Crystal, Symmetry, Case, Theory, Remark, Lowest optical phonon frequency at Γ (imaginary shown as negative) [cm^-1]
orthorhombic Na₂H₁₁PO₈, #31, [100] axis strained uniaxially by +3%, r²SCAN+D3(BJ), -, 56.13
monoclinic C₂₉H₂₃OP, #9, P = 0.5 GPa, r²SCAN+D3(BJ), -, 31.90
monoclinic C₁₂H₉NOS₂, #14, -, HSE06+D3(BJ), doubtful: the cell isn't fully relaxed, 19.25
orthorhombic LaAuO₃, #40, -, PBEsol, -, 92.29